DFT results

Task: estimate the r²SCAN ΔSCF result for an added Al atom (bonded to 1 O at 1.81 Å and 3 N at 1.84 to 1.93 Å; 0.3 Å outside the electrode's outer plane) at Al on Ta's site (0.3 Å outside the electrode's outer plane) in a stack of TaN(001)/m-HfO₂(001)/TaN(001) stack (remark: atoms' shifts narrowly missed their lab check; one small model of the interface; the stack has a lower, rebuilt form; includes a wider rearrangement of the stack; the oxide's binding energies are probably too high).
Answer: Al 2p BE (vs. E_F, calibrated to one measured line) 74.19 eV

Q: What does r²SCAN ΔSCF give for an Al atom (bonded to 4 O at 1.70 to 1.79 Å; bonded to the added O; 2.8 Å into the amorphous Al2O3 from the electrode's outer plane) at interstitial O (1.7 Å into the amorphous Al2O3 from the electrode's outer plane) in a stack of amorphous Al₂O₃ film with TiN(001) top and bottom electrodes and 5.2 × 10¹⁴ cm⁻² of extra oxygen (remark: atoms' shifts narrowly missed their lab check; one small model of the interface; the stack has a lower, rebuilt form; includes a wider rearrangement of the stack; atoms move off their sites; the oxide's binding energies are probably too high)?
A: The Al 2p BE (vs. E_F, calibrated to one measured line) is 73.37 eV.

Q: What does r²SCAN ΔSCF give for an added Al atom (bonded to 3 O at 1.82 to 1.88 Å and 2 W at 2.69 to 2.92 Å; 0.6 Å outside the electrode's outer plane that the polarization points towards) at Al on W's site (0.6 Å outside the electrode's outer plane that the polarization points towards) in a stack of W(001)/o-Hf₀.₅Zr₀.₅O₂/W(001) heterostructure with excess O at an areal density of 6.0 nm⁻² (remark: atoms' shifts narrowly missed their lab check; one small model of the interface; the stack has a lower, rebuilt form; the oxide's binding energies are probably too high)?
A: The Al 2p BE (vs. E_F, calibrated to one measured line) is 73.77 eV.

Q: What does HSE06 ΔSCF give for an added Al atom (bonded to 4 O at 1.74 to 1.82 Å; 2.3 Å into the amorphous InGaZn4O7 from the interface) at Al on Zn's site with added H (charge +2; 3.6 Å into the amorphous InGaZn4O7 from the interface) in a stack of amorphous HfO₂ on an amorphous InGaZn₄O₇ substrate (remark: atoms' shifts narrowly missed their lab check; one small model of the interface)?
A: The Al 2p core level to amorphous InGaZn₄O₇ VBM energy separation (calibrated to one measured peak) is 72.00 eV.

Task: estimate the PBEsol ΔSCF on r²SCAN geometries result for an Al atom (bonded to 5 O at 1.80 to 1.99 Å; 5.0 Å into the amorphous Al2O3 from the electrode's outer plane) in a stack of amorphous Al₂O₃ MIM capacitor with Mo(110) electrodes (remark: atoms' shifts narrowly missed their lab check; one small model of the interface; the stack has a lower, rebuilt form; the oxide's binding energies are probably too high).
Answer: Al 2p BE (vs. E_F, calibrated to one measured line) 75.36 eV